{"formula": "Mn₃SiO₈", "sg": "P-3m1, trigonal", "xc": "r²SCAN", "total magnetic moment per atom [μB/atom]": 0.00}
{"formula": "Be₂CoH₅", "sg": "I4, tetragonal", "xc": "r²SCAN", "total magnetic moment per atom [μB/atom]": 0.00}
{"formula": "TaSc₂LiO₆", "sg": "Pmn2₁, orthorhombic", "xc": "r²SCAN", "total magnetic moment per atom [μB/atom]": 0.00}
{"formula": "AlSi₂Bi", "sg": "Pmm2, orthorhombic", "xc": "r2SCAN+rVV10", "total magnetic moment per atom [μB/atom]": 0.00}
{"formula": "ZnCuO₂", "sg": "Pnnm, orthorhombic", "xc": "r2SCAN+U", "total magnetic moment per atom [μB/atom]": 0.00}
{"formula": "Ti2TaVN6", "sg": "P4mm", "xc": "r²SCAN", "remark": "the magnetic order is undecided", "total magnetic moment per atom [μB/atom]": 0.03}
{"formula": "SrSiAs₂", "sg": "I-42d, tetragonal", "xc": "r²SCAN", "total magnetic moment per atom [μB/atom]": 0.00}
{"formula": "Bi₄Zn₃NiSc", "sg": "Pm, monoclinic", "xc": "r2SCAN+rVV10", "total magnetic moment per atom [μB/atom]": 0.00}
{"formula": "GaZn₃N₃", "sg": "P2₁/c, monoclinic", "xc": "r²SCAN", "total magnetic moment per atom [μB/atom]": 0.00}
{"formula": "Al₈Ga₇ZnSc₁₆", "sg": "Fm-3m, cubic", "xc": "r²SCAN", "total magnetic moment per atom [μB/atom]": 0.00}
{"formula": "SnYSrSb₃", "sg": "R-3m, rhombohedral", "xc": "r²SCAN", "total magnetic moment per atom [μB/atom]": 0.00}
{"formula": "B₆Se", "sg": "R-3m, rhombohedral", "xc": "r²SCAN", "total magnetic moment per atom [μB/atom]": 0.00}